DFT results

With CCSD(T)//ωB97X-D3(BJ), we obtain for the gas-phase ligand exchange NiCl2 + Si2H6 → NiHCl + SiH3SiH2Cl (remark: not checked against measurements; the saddle lies below the separated products; its basis overbinds saddles with such heavy atoms, so the barrier is probably too low) a ΔH‡ (298 K, triplet path, vs. separated reactants) of 30.9 kJ mol⁻¹.

Calculations on the gas-phase reaction Sb(OMe)3 → SbH(OMe)2 + HCHO with r2SCAN-D4//PBE0-D3(BJ) (remark: not checked against measurements) yield a ΔH^‡(298 K), single step of 172.9 kJ mol⁻¹.

With CCSD(T)//ωB97X-D3(BJ), we obtain for the bimolecular gas-phase addition step SiH₄ + WO₂Cl₂ → W(SiH₃O)(OH)Cl₂ (remark: not checked against measurements; strong spin-orbit coupling is left out; its basis overbinds saddles with such heavy atoms, so the barrier is probably too low) a singlet TS enthalpy relative to isolated reactants (T = 298 K) of 208.1 kJ mol⁻¹.

Calculations on the gas-phase reaction ZnMe(O2CH) → ZnHMe + CO2 with ωB97M-V//PBE0-D3(BJ) (remark: not checked against measurements) yield a ΔH^‡(298 K), single step of 143.3 kJ mol⁻¹, a GTS − G_reactants at 298 K and 1 bar, single step of 142 kJ mol⁻¹, a GTS − G_reactants at 500 K and 1 bar, single step of 141 kJ mol⁻¹ and a GTS − G_reactants at 700 K and 1 bar, single step of 141 kJ mol⁻¹.

With PBE0-D3(BJ), we obtain for the gas-phase reaction La(dmap)3 + H2O → La(OH)(dmap)2 + Hdmap (dmap: 1-dimethylamino-2-propoxo) (remark: not checked against measurements; the saddle lies below the separated products; the reactants first form a complex; the barrier from the reactants' complex may be much higher) a Δ‡H (one step, 298 K, from separated reactants) of -59.0 kJ mol⁻¹ and an activation entropy ΔS‡ at 298 K and 1 bar, elementary step, referenced to the isolated reactants of -164 J/(mol K).

Calculations on the gas-phase reaction BHI2 → BI + HI with CCSD(T)//PBE0-D3(BJ) (remark: the same calculation in ωB97M-V missed its lab check on main-group barriers; the saddle lies below the separated products) yield a ΔH‡_298 (single step) of 318.8 kJ mol⁻¹.

With ωB97M-V//PBE0-D3(BJ), we obtain for the gas-phase reaction SiF(CH3)3 → Si(CH2)(CH3)2 + HF (remark: this method missed its lab check on main-group barriers; the saddle lies below the separated products) a ΔH‡_298 (single step) of 336.2 kJ mol⁻¹.

Calculations on the gas-phase reaction SiH(CH₃)₃ + N₂H₄ → Si(CH₃)₃(NHNH₂) + H₂ with PBE0-D3(BJ)//ωB97X-D3(BJ) (remark: the same calculation in ωB97M-V missed its lab check on activation energies) yield a singlet TS enthalpy relative to isolated reactants (T = 298 K) of 151.5 kJ mol⁻¹.

Calculations on the gas-phase reaction SiHMe3 + H2O → SiHMe2(OH) + CH4 with ωB97M-V//PBE0-D3(BJ) (remark: not checked against measurements; the barrier from the reactants' complex may be much higher) yield a Δ‡H (one step, 298 K, from separated reactants) of 188.7 kJ mol⁻¹, a single-step activation free energy from separated reactants at 298 K and 1 bar of 231 kJ mol⁻¹, a single-step activation free energy from separated reactants at 500 K and 1 bar of 260 kJ mol⁻¹ and a single-step activation free energy from separated reactants at 700 K and 1 bar of 290 kJ mol⁻¹.

Calculations on the gas-phase reaction Ge(OMe)4 + H2S → Ge(OMe)3(SH) + MeOH with ωB97M(2)//PBE0-D3(BJ) (remark: not checked against measurements; the barrier from the reactants' complex may be much higher) yield a Δ‡H (one step, 298 K, from separated reactants) of 74.8 kJ mol⁻¹.

With r2SCAN-D4//PBE0-D3(BJ), we obtain for the gas-phase reaction GeMe3(OEt) → GeMe3(OH) + C2H4 (remark: not checked against measurements) a ΔH^‡(298 K), single step of 247.9 kJ mol⁻¹.

Calculations on the gas-phase reaction Zn(OiPr)2 + HF → ZnF(OiPr) + iPrOH with PBE0-D3(BJ) (remark: not checked against measurements; the saddle lies below the separated products; the reactants first form a complex; the barrier from the reactants' complex may be much higher) yield a Δ‡H (one step, 298 K, from separated reactants) of -53.3 kJ mol⁻¹ and an activation entropy ΔS‡ at 298 K and 1 bar, elementary step, referenced to the isolated reactants of -145 J/(mol K).

With ωB97M(2)//PBE0-D3(BJ), we obtain for the gas-phase reaction Ta(NMe2)5 + HF → TaF(NMe2)4 + HNMe2 (remark: not checked against measurements; the reactants first form a complex; the barrier from the reactants' complex may be much higher) a Δ‡H (one step, 298 K, from separated reactants) of -38.6 kJ mol⁻¹.

Calculations on the gas-phase reaction AlH(CH₃)₂ + CH₃OH → AlH(CH₃O)(CH₃) + CH₄ with PW6B95-D3(BJ)//ωB97X-D3(BJ) (remark: the same calculation in ωB97M-V missed its lab check on activation energies) yield a singlet TS enthalpy relative to isolated reactants (T = 298 K) of -20.7 kJ mol⁻¹.

Calculations on the gas-phase reaction Ti(OtBu)4 + NH3 → Ti(NH2)(OtBu)3 + tBuOH with ωB97M(2)//PBE0-D3(BJ) (remark: not checked against measurements; the saddle lies below the separated products; the barrier from the reactants' complex may be much higher) yield a Δ‡H (one step, 298 K, from separated reactants) of 67.0 kJ mol⁻¹.

With r2SCAN-D4//PBE0-D3(BJ), we obtain for the gas-phase reaction Te(SiMe3)2 + NH3 → Te(SiMe3)(NH2) + SiHMe3 (remark: not checked against measurements; the barrier from the reactants' complex may be much higher) a Δ‡H (one step, 298 K, from separated reactants) of 288.5 kJ mol⁻¹.

With PBE0-D3(BJ)//ωB97X-D3(BJ), we obtain for the gas-phase reaction CH3C(O)OH + Si(OH)3(Si(OH)3) → SiH(OH)3 + Si(OH)3(OC(O)(CH3)) (second reactant: a molecular model of an oxygen vacancy, which is an Si-Si bond; surface modeled: silica) (remark: not checked against measurements) a singlet TS enthalpy relative to isolated reactants (T = 298 K) of 98.8 kJ mol⁻¹.

Calculations on the gas-phase reaction Zr(NiPr2)(OMe)3 → Zr(NHiPr)(OMe)3 + propene with PBE0-D3(BJ) (remark: not checked against measurements) yield a ΔH^‡(298 K), single step of 266.2 kJ mol⁻¹ and a Δ‡S (one step, 298 K, 1 bar) of -18 J/(mol K).

Calculations on the gas-phase reaction Sc(Me-amd)3 → Sc(CH3NC(CH3)NCH2)(Me-amd) + HMe-amd (HMe-amd: N,N'-dimethylacetamidine, Me-amd: N,N'-dimethylacetamidinate) with r2SCAN-D4//PBE0-D3(BJ) (remark: the same calculation in ωB97M-V missed its lab check on main-group barriers; the saddle lies below the separated products; a bond opens before this saddle, over an unknown barrier) yield a ΔH‡_298 (single step) of 178.6 kJ mol⁻¹.

With ωB97M-V//PBE0-D3(BJ), we obtain for the gas-phase reaction GeMe4 + H2O → GeMe3(OH) + CH4 (remark: not checked against measurements; the barrier from the reactants' complex may be much higher) a Δ‡H (one step, 298 K, from separated reactants) of 204.5 kJ mol⁻¹, a single-step activation free energy from separated reactants at 298 K and 1 bar of 244 kJ mol⁻¹, a single-step activation free energy from separated reactants at 500 K and 1 bar of 271 kJ mol⁻¹ and a single-step activation free energy from separated reactants at 700 K and 1 bar of 298 kJ mol⁻¹.

Calculations on the gas-phase oxidative addition Rh(C2H4)2(acac) + SiH4 → RhH(C2H4)2(SiH3)(acac) (acac: acetylacetonate) with PBE0-D3(BJ)//ωB97X-D3(BJ) (remark: the same calculation in ωB97M-V missed its lab check on activation energies) yield a singlet TS enthalpy relative to isolated reactants (T = 298 K) of 18.7 kJ mol⁻¹.

With r2SCAN-D4//PBE0-D3(BJ), we obtain for the gas-phase reaction In(NiPr2)3 → In(NHiPr)(NiPr2)2 + propene (remark: not checked against measurements) a ΔH^‡(298 K), single step of 229.2 kJ mol⁻¹.

With PBE0-D3(BJ), we obtain for the gas-phase reaction Pt(CH2CHCH2)2 → Pt + CH2CHCH2CH2CHCH2 (remark: the same calculation in ωB97M-V missed its lab check on main-group barriers; the saddle lies below the separated products; the products need a change of spin) a ΔH‡_298 (single step) of 223.8 kJ mol⁻¹ and a ΔS‡ at 298 K and 1 bar for one step of 8 J/(mol K).

With r2SCAN-D4//PBE0-D3(BJ), we obtain for the gas-phase reaction SiMe(OMe)3 + HF → SiMeF(OMe)2 + MeOH (remark: not checked against measurements; the barrier from the reactants' complex may be much higher) a Δ‡H (one step, 298 K, from separated reactants) of 40.4 kJ mol⁻¹.